Formula & System & Functional & Remark & Result \\
\hline
bare Co(0001) & surface Co atom (bonded to 9 Co, and to N of the adsorbate; 0.2 Å above the adsorbate-free surface's top heavy atom) beside intact adsorbed N2, coverage 1.19 per nm² & RPBE ΔSCF on r2SCAN+rVV10 geometries & its calibration, in a metal, may not carry over; about the mean of a spin-split line & E$_{B}$(Co 2p3/2) (E$_{F}$ = 0, calibrated to one experimental line) 778.33 eV \\
clean β-Si$_{3}$N$_{4}$(0001) surface & Co atom (in C12H9Co2O6; bonded to 5 C and Co; one of 2 alike) of reacted dicobalt hexacarbonyl tert-butylacetylene (split into C12H9Co2O6 (on N and Si) and H (on N)), coverage 0.67 per nm² & PBEsol ΔSCF on r2SCAN+rVV10 geometries & its lab check passed, but had no case like this; the surface is metastable, as it has a lower form; its calibration, in a metal, may not carry over; other products may be lower; less sure for a transition metal in a compound & E$_{B}$(Co 2p3/2) (adsorbate-free surface E$_{vac}$ = 0, calibrated to one experimental line) 785.88 eV \\